We ran HSE06 hybrid DFT on HfPt3Si4 in Pm, #6 (remark: doubtful: it includes the strain energy of another functional's geometry) and found that its ΔE_f is -0.67 eV/atom. When Ti2WAl3 in Cmmm, #65 is calculated with DFT (PBEsol), the ΔE_f is -0.29 eV/atom. We ran MACE-MPA-0 (machine-learned potential) on Co3Cu2 in R-3m, #166 and found that its ΔE_f is 0.05 eV/atom. We ran rSCAN on Hf2VRu in P4/mmm, #123 (remark: not the ground state) and found that its ΔE_f is -0.42 eV/atom. We ran DFT (PBEsol) on TlNaBi2Ti4O12 in Amm2, #38 and found that its ΔE_f is -2.41 eV/atom. We ran DFT (PBEsol) on MnAuIn in I4mm, #107 and found that its ΔE_f is 0.06 eV/atom. When Ti2NbRuN4 in P-6m2, #187 is calculated with DFT (PBEsol), the ΔE_f is -0.99 eV/atom. We ran HSE06 hybrid DFT on CoPd2PtSe6 in R-3, #148 and found that its ΔE_f is -0.26 eV/atom.